Computed values

RuO₄/a-SiO₂ (2.1 OSiMe3 nm⁻², 2.1 OH nm⁻²), undissociated, 0.69 molecules/nm²
functional: r2SCAN+rVV10
remark: distant slab atoms move, so it may depend on the cell's size; one small patch, and a learned potential made the glass; the surface is metastable, as it has a lower form; at best metastable, as a reacted form is lower in r2SCAN+rVV10
shortest nonbonded Ru···O distance between adsorbate Ru and surface O: 3.30 Å
largest change in Ru-O bond length on adsorption: 0.003 Å

Ru(EtCp)2 adsorbed on bare α-MoO3(010), undissociated, 0.77 molecules/nm²
functional: r2SCAN+rVV10
remark: the gap nearly closes, so it's sensitive to the cell and method
shortest nonbonded Ru···O distance between adsorbate Ru and surface O: 3.48 Å
largest change in Ru-C bond length on adsorption: 0.057 Å
largest change in C-C bond length on adsorption: 0.010 Å